DFT results

Compound; Space group; Method; Energy offset between the first and second valence bands [eV]
Na2KSbBr6; R3, #146; r2SCAN+rVV10; 0.71